Calculated properties

GeSSe (P2_1/c) was studied in r2SCAN+rVV10, where its density equals 3.95 g/cm³, its energy above competing phases equals 7 meV/atom and its cohesive energy equals 3.62 eV/atom. In the lab, GeSSe (α) shows a density of 4 g/cm³.
Within r2SCAN+rVV10, Cd3HgLi8S8 (Cmm2) is found to have a density of 3.67 g/cm³, an energy above competing phases of 34 meV/atom and a cohesive energy of 3.25 eV/atom.
Within r2SCAN, BiO3Y (R-3) is found to have a density of 6.63 g/cm³, an energy above competing phases of 112 meV/atom and a cohesive energy of 5.47 eV/atom.
Within r2SCAN, tetragonal PbTiO3 (P4mm) is found to have a density of 7.60 g/cm³, an energy above competing phases of -27 meV/atom and a cohesive energy of 5.75 eV/atom. Experiment gives it a density of 7.78 g/cm³ (ceramic).
Within r2SCAN, B10F2Na3V4 (R-3m) is found to have a density of 4.06 g/cm³, an energy above competing phases of 32 meV/atom, a cohesive energy of 5.60 eV/atom and a states at Fermi level of 0.24 per eV per atom.
Within r2SCAN+rVV10, Al2As3CdCs (Ama2) is found to have a density of 4.67 g/cm³, an energy above competing phases of 24 meV/atom and a cohesive energy of 3.25 eV/atom.
Within r2SCAN+rVV10, As2SrTe (Cmcm) is found to have a density of 5.03 g/cm³, an energy above competing phases of 31 meV/atom and a cohesive energy of 3.63 eV/atom.
Within r2SCAN, Ce6MgN8 (Fm-3m) is found to have a density of 6.84 g/cm³, an energy above competing phases of 240 meV/atom, a cohesive energy of 5.56 eV/atom and a states at Fermi level of 0.70 per eV per atom.
MoS2Se2W (P-6m2) was studied in r2SCAN+rVV10, where its density equals 7.17 g/cm³, its energy above competing phases equals 15 meV/atom and its cohesive energy equals 5.15 eV/atom.
AlNb4O14SiSr3Y (P2_1) was studied in r2SCAN, where its density equals 5.27 g/cm³ and its energy above competing phases equals 41 meV/atom.
Within r2SCAN, CoGaHf (P-62m) is found to have a density of 11.27 g/cm³, an energy above competing phases of -7 meV/atom, a cohesive energy of 5.16 eV/atom and a states at Fermi level of 0.58 per eV per atom.
Hg10PbS8TcTe4 (P1) was studied in r2SCAN+rVV10, where its density equals 7.52 g/cm³, its energy above competing phases equals 160 meV/atom, its cohesive energy equals 2.30 eV/atom and its states at Fermi level equals 0.20 per eV per atom.